## SiC (polytype 4H, dopant Al, dopant concentration 10^17.55/cm³, growth temp. 1300 °C, anion share 0.8)
VASP (PBEsol) results
decimal logarithm of the hole number density per cubic centimetre: 17.13
decimal logarithm of the solubility in atoms per cubic centimetre: 19.62
μ − μ_sat: -1.05 eV

## germanium with gallium and tin concentrations of 10^20.47 and 10^20.7 cm⁻³ respectively, grown at 900 °C under a hydrogen partial pressure of 10^0 bar and post-annealed at 725 °C
VASP (PBEsol with hybrid band edges) results
remark: in holes, at the solubility limit
log10 doping limit (cm⁻³): 20.67

## Li2TiTeO6 (Pnn2)
r²SCAN results
calculated density: 4.53 g/cm^3
energy above the convex hull of competing phases: -15 meV/atom
E_coh: 4.90 eV per atom

## surface of HO-Si-Si-Cl dimer units
PBE results
energy cost of strain and steric crowding: 0.06 eV per dimer
ionization energy E_I: 5.03 eV

## Ba2PdAg (Fm-3m)
r²SCAN results
calculated density: 6.53 g/cm^3
energy above the convex hull of competing phases: 49 meV/atom
E_coh: 3.14 eV per atom
density of states at the Fermi energy: 0.50 per eV per atom

## Si(001) surface with 1 Cl, 2 F and 1 H atoms added (configuration 660618)
Our DFT code (PBEsol) results
energy relative to the starting structure: -2.76 eV

## crystal of silicon grown at 1200 °C with gallium impurities at a density of 10^20.12 cm⁻³
Our DFT code (r²SCAN) results
remark: in holes, at the solubility limit
log10 doping limit (cm⁻³): 20.51

## yttrium oxide chloride (R-3m)
r²SCAN results
computed E_g: 4.81 eV